formula & symmetry & case & theory & result & lab value \\
\hline
WRe7 & Fm-3m & (111) surface & DFT-r2SCAN & specific surface energy 2.81 J m⁻² & - \\
monoclinic AsGa$_2$Ge$_9$Ta$_6$ & C2, monoclinic & - & DFT (LDA) & magnetization M 0.00 μ_B/atom & - \\
monoclinic Al$_4$B$_{32}$BaGe$_2$TiW$_{29}$ & P2/m, monoclinic & - & DFT-r2SCAN & magnetization M 0.00 μ_B/atom & - \\
(110) L12 GePt$_3$ surface & - & - & DFT-r2SCAN & work function 4.79 eV & - \\
hexagonal AlB$_2$ & P6/mmm, hexagonal & - & RPA on RPBE's orbitals, for r2SCAN's lowest face & surface formation energy calculated within the random-phase approximation (RPA) 1.18 J m⁻² & - \\
MgAl2SiN4 & Pmn21 & (120) surface & DFT-r2SCAN & specific surface energy 2.24 J m⁻² & - \\
rhombohedral BInO$_3$ & R3, rhombohedral & - & DFT-r2SCAN & formation enthalpy -2.26 eV/atom & - \\
Zr(CO3)(OH)2 & P21 & - & r2SCAN+rVV10 & bulk modulus B$_0$ 98 GPa & - \\
(11$\bar{2}$0) hexagonal SeTe$_2$ surface & P6$_3$mc, hexagonal & - & r2SCAN+rVV10 & specific surface energy 0.29 J m⁻² & - \\
orthorhombic AsBe$_2$Br & Pna2$_1$, orthorhombic & - & r2SCAN+rVV10 & calculated electronic band gap 3.04 eV & - \\
NaBa2La(CN2)4 & P422 & - & DFT-HSE06 & calculated electronic band gap 3.10 eV & - \\
SnTa2O6 & C2/c & - & DFT-HSE06 & formation enthalpy -2.58 eV/atom & - \\
orthorhombic MnO$_4$Ti & Cmmm, orthorhombic & - & r2SCAN+U & highest magnetic moment on any atom 2.61 μB; magnetization 0.00 T; energetic preference for ferromagnetism over the lowest-lying alternative ordering -6 meV per magnetic atom & - \\
cubic O$_3$SrZr & - & - & r2SCAN+rVV10 & formation enthalpy -3.61 eV/atom & O3SrZr (Pnma): formation enthalpy = -422.6 kcal/mol (298 K) \\
trigonal FeKMo$_2$O$_8$ & P$\bar{3}$m1, trigonal & - & r2SCAN+U & formation enthalpy -1.98 eV/atom & - \\
monoclinic NiO$_6$V$_2$ & C2/m, monoclinic & - & r2SCAN+U & formation enthalpy -2.10 eV/atom & - \\